Li₇Sn₃ (space group P2₁/m); r²SCAN; elastic constant C44: 11.9 GPa; elastic constant C55: 40.2 GPa; elastic constant C66: 38.8 GPa; elastic constant C15: -17.1 GPa; elastic constant C25: 8.1 GPa; elastic constant C35: 8.1 GPa